{"compound": "a single Mo adatom on two layers of pseudomorphic Cu on Ru(0001)", "method": "PBEsol", "remark": "the same calculation in r2SCAN+rVV10 missed its lab check on metal adatoms; the adatom is metastable, as it's lower once it enters or rearranges the surface; functionals disagree on its spin; the added element's arrangement is assumed", "adatom binding energy relative to the free atom (negative = bound) [eV]": -3.084}